Simulation summary

* thermal ALD cycle Ru(chd)(CO)₃ / purge / CH₃OH / purge for Ru on Ru(0001), doses: 10 Pa for 2 s then 100 Pa for 10 s, with 5 s purges, chd: 1,3-cyclohexadiene: a mean-field microkinetic model on r²SCAN+rVV10//rev-vdW-DF2 (worse than guessing on published processes) (remark: this model missed its lab check; the model has no sink for the precursor's carbon, so any that stays limits growth; unlimited, CVD-like growth from an endless supply of gas, with solid C favoured; not yet steady) net Ru growth per cycle (300 °C) 180 atoms/nm²